At the LAK with a full core hole on r2SCAN geometries level, an O atom (of a hydroxyl; neighbours Ga at 1.97 Å (which has 4 O), In at 2.21 Å (6 O), In at 2.42 Å (6 O); H at 0.995 Å; 1.0 Å from the defect) at interstitial H (charge +1; as a hydroxyl; nearest metals Ga at 2.3 Å, In at 2.6 Å, In at 2.6 Å, Ga at 2.7 Å and Ga at 2.7 Å) in amorphous InGaO_x (In/Ga = 1/2) (remark: such values missed their lab check; a learned potential made the glass) shows a defect-induced shift of the same atom's O K-edge onset of 1.90 eV and an O K-edge XAS centroid shift vs. the same atom in the defect-free structure of 1.11 eV.
According to HSE06 on r2SCAN geometries, an In atom (bonded to 5 O at 2.07 to 2.18 Å) in In-Ga-Zn oxide (amorphous, 10:1:1 metal atomic ratio) (defect-free, quenched sample 6) (remark: such values missed their lab check, which had only other elements; a learned potential made the glass) has a ¹¹⁵In NMR quadrupolar coupling parameter C_Q of -135 MHz.
At the DD-PBE0 on HSE06 geometries level, the (P(Si) + F(i)) complex in 4H-SiC (4H polytype, charge +1, spin 1/2, on the quasi-cubic site of Si, about C1 symmetry, nucleus: P with 4 C at 1.77 to 1.84 Å, part of the defect, 1.77 Å from the atom with the most spin) (remark: this charge is never the stable one) shows a spin-up minus spin-down electron count in the atom's Voronoi cell of 0.012 electrons.
At the r2SCAN+rVV10 level, a single B adatom on W(110) shows a shortest distance to an W atom at the most stable adsorption site of 2.09 Å, a vertical distance above the outermost atom of the clean surface, at the minimum-energy site of 1.23 Å, a net atomic charge from Bader analysis at the most stable site of -0.81 e and an absolute value of the Hirshfeld-projected spin moment on the adatom, most stable site of 0.00 Bohr magnetons.
At the optB88-vdW//rev-vdW-DF2 level, CHCHC(a) → CHC(a) + CH(a), Ti5Si3(0001), Si/Ti termination (remark: not checked against measurements; the program warned about an electronic state) shows a reaction energy at infinite separation of the adsorbed species of -0.86 eV.
According to r2SCAN meta-GGA, Co(Mg) in periclase (MgO) (charge +1) (remark: such values missed their lab check, which had only other elements; the ground state's spin is unsure; the frozen core may make Mg's shifts 10 to 20% too large) has an initial-state Mg 2p core-level shift (CLS) in binding energy vs. pristine bulk, mean over 9 atoms 3.0 Å from the defect centre of 0.36 eV and an initial-state Mg 2p core-level shift (CLS) in binding energy vs. pristine bulk, mean over 2 atoms 4.2 Å from the defect centre of 0.49 eV.
According to ωB97M-V/SMD//B3LYP-D4, the reaction in which HF, acting with H3PO4, splits the Si–O bond of Si(CH3)2(OH)–OSiH3 (a cluster model of a low-dielectric-constant organosilicate) in water (3 further explicit waters, etchant at 1 mol/L, its parts already together, associative path) (remark: this method missed its lab check) has a Gibbs energy change ΔG for forming the prereaction complex from the separated reactants at 25 °C of 14.6 kJ mol⁻¹, a G_rel of the 1st TS (Si–F formation with 2-fold H transfer, 25 °C, separated reactants as reference) of 74.2 kJ mol⁻¹, a Gibbs free energy change for forming the intermediate adduct from the separated reactants at 25 °C of 46.0 kJ mol⁻¹, a free energy at 25 °C of the transition state TS2 for Si–O cleavage with 2-fold H transfer relative to the reactants at infinite separation of 67.5 kJ mol⁻¹ and a product-complex free energy at 25 °C, referenced to the free reactants of 6.4 kJ mol⁻¹.
At the ωB97M-V/C-PCM//B3LYP-D4 level, the Ge-O bond-breaking step for Ge (cluster model Ge(GeH3)3-OH) reacting with HCl in water (3 further explicit waters, etchant at 1 mol/L, its parts already together, direct path with no adduct) (remark: this method missed its lab check; the change with temperature is unreliable; a deeper minimum may come first, from which it would be higher) shows a per-bond log10 TST rate (rate in s⁻¹) for 1 M preassociated etchant at T = 80 °C of 7.0.
According to LAK ΔSCF on r2SCAN geometries, a Zn atom (neighbours O at 1.91, 1.93 and 1.98 Å; H at 1.80 Å; nearest metal Zn at 2.75 Å; 1.8 Å from the defect) at an O vacancy holding two H (charge +2; as one H on metal and a hydroxyl; the missing O was bonded to 4 Zn; nearest metals Zn at 1.7 Å, Zn at 2.0 Å, Zn at 2.2 Å, Zn at 2.6 Å and In at 3.1 Å) in amorphous InZnO_x (In/Zn = 1/5) (remark: not checked against measurements; a learned potential made the glass; includes a lasting rearrangement of the glass; without the cell's charged background, about 0.2 eV higher per unit of positive charge) has a Zn 2p core-level binding energy shift relative to the Zn average in the defect-free film of 0.26 eV.
At the PBEsol ΔSCF on r2SCAN geometries level, the (Ga(Al) + Mg(Al)) complex in wurtzite AlN (P63mc, no. 186) (charge -1, atom: Ga with 4 N at 1.91 to 1.96 Å, part of the defect) (remark: such values missed their lab check, which had only other elements) shows a Ga 2p XPS chemical shift vs. Ga on the Al site (q = 0) of -0.57 eV.
At the ωB97M-V//ωB97X-D3(BJ) level, a reaction intermediate of ReF6 + AlH(CH3)2 → ReHF5 + Al(CH3)2F (ligand exchange, gas phase) (doublet, with both the old and the new bonds) (remark: not checked against measurements; strong spin-orbit coupling is left out) shows a ΔH_298 with respect to the isolated reactants of -138.0 kJ mol⁻¹.
According to DD-RSH-CAM, interstitial Ta in wurtzite BeO (P63mc) (remark: a lower state may be missing; this method missed its lab check) has an upper limit of the stable charge-state range of 5 e and a lower limit of the stable charge states of -5 e.
At the r2SCAN+rVV10 level, the band of the symmetric N-H stretch of hydrogen-bonded NH2 bonded to Si (2 modes per cell) at the reacting site before the step N-H* + SiMe3(NMe2) → N-SiMe3* + HNMe2 on β-Si3N4(10-10) with 4.5 NH2/nm² and 4.5 NH/nm² (1.3 nm² cell) (remark: such values missed their lab check in r2SCAN+rVV10; rough for a hydrogen-bonded group) shows a ν_anh (Morse estimate) of 3258 cm⁻¹.
According to rev-vdW-DF2//r2SCAN+rVV10, the reaction Si-H* + AlH3(NMe3) → Si-AlH2(NMe3)* + H2 (ligand exchange on a hydrogen-ended surface) on hydrogen-passivated Si(100)-2×1 surface with one H bonded to each dimer Si atom (1.18 nm² cell) (remark: not checked against measurements) has a ΔE‡ relative to the adsorbed reactants of 1.13 eV, a relative energy of the TS (separated reactants = 0) of 0.68 eV and a transition-state energy relative to the adsorbed products of 1.24 eV.
According to LAK on r2SCAN geometries, an In atom (bonded to 5 O and 1 H; to 6 O without the defect; 1.90 Å from the defect) at interstitial H (charge -1; as H on metal; nearest metals Ga at 1.7 Å, In at 1.9 Å, Ga at 3.0 Å, In at 3.2 Å and In at 3.4 Å) in amorphous InGaO_x (In/Ga = 2/1) (remark: such values missed their lab check, which had only other elements; a learned potential made the glass; the structure isn't a minimum in HSE06; usually not the lowest form at this charge) has a ¹¹⁵In NMR quadrupolar coupling parameter C_Q of -171 MHz.
According to rev-vdW-DF2, CH3OH* to CH3* + OH* conversion on an acac-precovered Mo(321) surface (1.8 acac per nm²) (1.67 nm² cell, acac: acetylacetonate) (remark: this method missed its lab check on clean surfaces' barriers; the layer has a lower arrangement that the search missed; the program warned about an electronic state; the clean surface's cell may differ in width) has a transition-state energy relative to that on the clean surface, both referenced to the gas phase of 0.01 eV.
At the HSE06 hybrid DFT level, the (Mg(Ga) + O(As)) complex in zinc blende GaAs (in its lowest form at each charge) shows a defect level E(0/-1) − Ev, hydrostatic strain with ΔV/V₀ = -1.5% of 1.215 eV, a (0/-1) transition level above the valence band maximum under -2% biaxial (001) in-plane strain, for the lowest-energy orientation of 1.068 eV, a CTL (0/-1) from the valence band edge at -1% strain, [110] uniaxial loading, most favourable orientation of 1.163 eV and a CTL (0/-1) from the valence band edge at +1% strain, [110] uniaxial loading, most favourable orientation of 1.193 eV.
According to PBEsol ΔSCF on HSE06 geometries, an O atom (bonded to 4 Ga at 1.87 to 2.09 Å; 3.3 Å into the β-Ga2O3 from the interface) in a stack of amorphous-SiO2/β-Ga2O3(001) stack (remark: atoms' shifts narrowly missed their lab check; one small model of the interface) has an O 1s CLS vs. the average BE in the β-Ga2O3 interior of 0.36 eV, an initial-state part of the O 1s shift (relative to the mean line inside the β-Ga2O3) of 0.34 eV and a final-state (screening) part of the O 1s shift (relative to the mean line inside the β-Ga2O3) of 0.02 eV.
At the r2SCAN meta-GGA level, interstitial Fe in monoclinic ZrO2 (P21/c) (in the lowest form on its migration path) (remark: a rival form or path lies close; the supercell may bias an open shell's anisotropy; not checked against measurements) shows a lowest principal value of the force dipole tensor at defect charge q = +3, Fermi level at the top of the valence band (positive when it dilates the crystal) of 2.3 eV, a middle eigenvalue of the elastic dipole tensor, charge state +3, EF at the valence band maximum (positive for lattice expansion) of 8.8 eV and a largest principal value of the elastic dipole tensor in charge state +3 with the Fermi level at the VBM (positive for lattice expansion) of 16.3 eV.
According to r2SCAN+rVV10, GeH4 on hydroxyl-covered wurtzite ZnO (10-10) with μ1-OH, bridging OH and H2O densities of 3.0, 3.0 and 3.0 nm⁻², respectively (coverage 0.75 per nm², intact) has a slab deformation energy of 0.00 eV, a deformation energy of the adsorbate of 0.00 eV, an adsorbate-surface interaction energy E_int at the adsorbed geometry of -0.32 eV, an adsorption energy contribution from nonlocal vdW correlation of -0.18 eV, a change in zero-point vibrational energy on adsorption of 0.03 eV and a harmonic wavenumber of the highest-frequency adsorbate mode of 2175 cm⁻¹.
At the HSE06 on r2SCAN geometries level, an excess Rh atom in non-crystalline LaAlO3 (charge +1, mean over cells) (remark: not checked against measurements; a learned potential made the glass) shows an effective migration barrier over 10 Å, measured from the lowest site of 2.86 eV.
According to r2SCAN with HSE06 band edges, Au on Mg's site in MgAl2O4 spinel (Fd-3m) (with the pure elements as reservoirs) (remark: not checked against measurements) has a defect formation energy with EF halfway between the VBM and CBM of 8.57 eV and a lowest-formation-energy charge state at midgap of -1 e.
According to rev-vdW-DF2, cyclo[CCH2CH2CCHCH2CHCH](ads) + O(ads) → cyclo[CCCH2CH2CCHCH2CH](ads) + OH(ads) on Ir(100) (remark: this method missed its lab check) has an ETS − EIS, with the reactants adsorbed separately as the initial state of 0.92 eV.
According to HSE06 ΔSCF on r2SCAN geometries, the (C(P) + Se(P)) complex in zinc blende InP (charge 0, atom: C with 4 In at 2.20 to 2.24 Å, part of the defect) (remark: such values missed their lab check; one k-point can split like atoms by about 0.3 eV) has a C 1s XPS chemical shift vs. C on the P site (q = -1) of 0.30 eV.
According to PBEsol on HSE06 geometries, Al on Si's site next to interstitial H in ZrSiO4 (I41/amd) (charge +1, spin 1/2, about C1 symmetry, nucleus: Zr with 8 O at 2.06 to 2.32 Å, 2.23 Å from the atom with the most spin) has a ⁹¹Zr quadrupole coupling constant CQ of -22.5 MHz and a spin-up minus spin-down electron count in the atom's Voronoi cell of -0.009 electrons.
According to r2SCAN meta-GGA, N bound to the Si vacancy in VSi2 (vanadium silicide) (P6222, no. 180) (N next to 1 Si and 3 V) has a partial charge on nitrogen from Bader analysis of -1.65 e and a nitrogen atomic volume V from Bader partitioning of 11.2 Å^3.
At the r2SCAN meta-GGA level, an O atom (bonded to 1 In, 1 Ga and 1 Zn; 2.76 Å from the defect) at interstitial H (charge -1; as H on metal; nearest metals Zn at 1.6 Å, Ga at 1.9 Å, Ga at 3.0 Å, Ga at 3.1 Å and Ga at 3.2 Å) in amorphous In-Ga-Zn oxide (In:Ga:Zn = 1:2:1) (remark: such values missed their lab check; a learned potential made the glass; usually not the lowest form at this charge) shows a ¹⁷O quadrupole coupling constant (C_Q) of 5.48 MHz and a quadrupolar asymmetry parameter ηQ of 0.24.
At the harmonic transition-state theory on optB88-vdW//rev-vdW-DF2 level, the reaction Ru(cyclo[CH2CHCHCHCHCH])(cymene)* → Ru(cymene)* + cyclo[CH2CHCHCHCHCH]* on Ru(10-11) (cymene: p-cymene) (remark: the same calculation in rev-vdW-DF2 missed its lab check on barriers; only an estimate, as no saddle converged) shows a common logarithm of the rate constant of the back reaction in s⁻¹ per site, at 300 °C and unit coverages of 5.6.
According to RPBE, a Si•(Si₂Ge) dangling bond near the SiO2/Si0.5Ge0.5(001) interface with the Si0.5Ge0.5 held to the Si in-plane lattice (0.8 Å into the Si0.5Ge0.5 from interface 2, total charge 0, reaction: Si• + H2 → Si-H + H) (remark: one path at one site in one model; the same calculation in HSE06 missed its lab check) has a reaction energy from isolated reactants to isolated products of 1.40 eV.
At the r2SCAN meta-GGA level, Ta at the coincidence interface of Rh(111) with Ta-terminated WC-type TaN(0001) (one solute atom per 1.00 nm², matched at 16:13 surface cells, rotated by 13.9°, TaN strained by 1.5% and 1.5%) (remark: not checked against measurements; an idealized interface, with no sites tried inside the TaN; the host has moments that may be an artifact; the conductor would break within itself first) shows an E_seg^FS, solute from a bulk substitutional site in Rh to the Rh fracture surface (negative = binding) of -0.31 eV.
According to HSE06 hybrid DFT, Ge dangling bond with two Ge and one O back bonds near the Ge(001)/GeO2 interface (0.9 Å into the Ge from interface 1, total charge 0, reaction: Ge-H + NH3 → Ge-NH2 + H2) (remark: one path at one site in one model; the bonds that change differ from those named; an end point may not be fully relaxed; may include a change elsewhere in the stack; not checked against measurements) has a final-state energy EFS measured from the neutral passivated site and gas-phase NH3 at infinite separation of 0.30 eV.
At the r2SCAN meta-GGA level, an isolated 0.62 nm thick (110) slab of CoSi (cobalt silicide) (P213, no. 198) (12 atomic layers, both faces Si-terminated and cut 0.58 Å above the next Co/Si layer, with 3.7 N atoms/nm² adsorbed in an ordered layer on the top face) (remark: magnetic here, unlike the bulk, perhaps spuriously; the adsorbed layer is unstable against desorbing as molecules) shows a N height above the topmost atom of the film of 0.34 Å, a shortest N(ads)–Si interatomic distance of 1.81 Å and a shortest N(ads)–Co interatomic distance of 1.98 Å.